Computed values

Bi2MgMnS4Cl2 [C2/m] was studied in HSE06, where its theoretical direct band gap equals 2.49 eV and its theoretical Eg^SOC equals 1.90 eV.

Within HSE06, ordered Ba1.75Sr1.25MoN4 [P2_1] is found to have a theoretical direct band gap of 3.09 eV and a theoretical Eg^SOC of 3.07 eV.

Within r²SCAN+rVV10, CaTlNaCl6 [P-31c] is found to have a theoretical direct band gap of 2.80 eV and a theoretical Eg^SOC of 2.81 eV.

Rb3CaMn2Br9 [P-3m1] was studied in r²SCAN+U+rVV10, where its theoretical direct band gap equals 4.37 eV.